First-principles data

We ran DFT (PBEsol) on the point defect As_N in GaN (zero net charge) and found that its As–Ga interatomic distance (3 closest Ga neighbours) is 2.24 angstrom, its stretching force constant between arsenic and each of its 3 nearest gallium atoms is 13.4 eV/Å², its interatomic distance r(As–Ga) to the 4th closest Ga atom is 2.26 angstrom and its bond-stretching force constant k between As and its 4th closest Ga atom is 12.1 eV/Å².